First-principles data

ordered Sn0.6Si0.2Ge0.2 in #44 by PBEsol -> volume 29 Å³/atom
(100) Rb2AgVSe4 surface in #70, 4.4 Å thick by HISS -> electron affinity 3.6 eV
(010) ordered Rb0.6Li0.4I surface in #71, 6.1 Å thick by r2SCAN -> surface energy 0.1 J/m2
Rb2VAs2 in #72, Cr_V defect, sublattice concentration 1/6 by r2SCAN+rVV10 -> net spin moment of the cell 7 μB, largest spin moment on one atom 2.740 μB
LaNi2Al5 in #71, Cu_Ni defect, sublattice concentration 1/8 by HSE06 -> substitution energy 1.0 eV
Ni3Te2Se4 in C2/m, (110) surface, 3.6 Å film by HSEsol (remark: doubtful: it includes the strain energy of another functional's geometry) -> surface energy 0.5 J/m2
(001) ZrNiSi surface in #129, 12.7 Å thick by PBEsol -> density of states within about 0.2 eV of the Fermi level 0.587 states/eV per atom
Ag4Zn3 in I4/mmm by HISS -> density of states within about 0.2 eV of the Fermi level 0.197 states/eV per atom
2H delafossite CuAlO2, Tl_Al defect, sublattice concentration 1/18 by PBEsol -> substitution energy 8.0 eV
Ruddlesden-Popper Ba2SnO4 by HSE06 -> calculated widest gap near the Fermi level 4.447 eV, calculated gap between filled and empty levels 4.447 eV
MgV2Cl6 in #12 by HSE06+D3(BJ) (remark: not the ground state; doubtful: it includes the strain energy of another functional's geometry) -> formation energy -1.9 eV/atom
Nb3WMo6 in P21/m, (010) surface, 4.5 Å film by HSE06 -> work function 4.4 eV
SrAu2AgZn2 in #164 by SevenNet-l3i5 (machine-learned potential) -> formation energy -0.4 eV/atom
HfTiZrNi4Si4 in #44 by PET-OMat-S (machine-learned potential) -> volume 14 Å³/atom
ordered In0.6Ga0.4As0.4Sb0.6 in #5, N_As defect (next to 4 In), sublattice concentration 1/6 by MACE-MPA-0 (machine-learned potential) -> substitution energy 1.4 eV
TiTa2W8 in #12 by PBEsol -> formation energy -0.1 eV/atom
NbCo2Al3 in #123, neutral V_Co defect, 24-atom supercell, referenced to the pure elements by HSE06 (remark: doubtful: it includes the strain energy of another functional's geometry) -> formation energy 1.0 eV
SrNi4Sn2 in #140 by r2SCAN -> calculated band gap 0.0 eV
Y2Sc4Ge3O2 in #139, Si_Ge defect (9-fold site), 16.7% Si doping by LDA -> density of states within about 0.4 eV of the Fermi level 0.529 states/eV per atom
(010) ordered In0.25Ga0.75As0.25Sb0.75 surface in #8, 5.5 Å thick by PBEsol -> density of states within about 0.2 eV of the Fermi level 0.332 states/eV per atom
(100) SrBe2N2 surface in #140, 8.4 Å thick by HSE06 -> electron affinity 2.4 eV
(110) Ca2PtPd surface in #225, 4.9 Å thick by BEEF-vdW -> density of states within about 0.2 eV of the Fermi level 0.412 states/eV per atom
ZrNbSb in Pnma by r2SCAN -> lattice constant a 7.373 Å, lattice constant b 3.811 Å, lattice constant c 8.955 Å, density 8.075 g/cm³, mean distance to the nearest neighbour 2.835 Å, shortest distance between two atoms 2.787 Å
La3Ti4O12 in #38, neutral V_O defect (site 4 of 5), 38-atom host supercell by r2SCAN -> density of states within about 0.4 eV of the Fermi level 0.321 states/eV per atom